Calculated properties

tetragonal NbMo$_5$W$_2$ [P$\bar{4}$m2] by r2SCAN (remark: doubtful) -> mixing energy relative to Nb$_3$W and Mo$_3$W in the Pm$\bar{3}$n structure -17.82 meV atom⁻¹